[DFT-r2SCAN] cubic calcium fluoride (CaF2) (Fm-3m, #225), Cl_i migration, fluorite-type, charge state +1: migration barrier in all three dimensions = 1.01 eV
[DFT-r2SCAN] (100)-oriented tetragonal CaRhBN surface (P4/nmm, #129), terminated by CaRhBN over CaRhBN: direction-averaged surface stress (tensile positive) = 1.6 N/m
[r²SCAN+rVV10] In0.927La0.073P (F-43m, #216), randomly mixed alloy: formation energy from the elements = -0.39 eV atom⁻¹
[DFT-r2SCAN] (001)-oriented ZrSi2-type titanium digermanide surface, terminated by a half layer of TiGe2 over TiGe2: perpendicular relaxation of the outermost titanium atoms away from the slab's central plane = -0.26 Å, perpendicular relaxation of the outermost germanium atoms away from the slab's central plane = 0.03 Å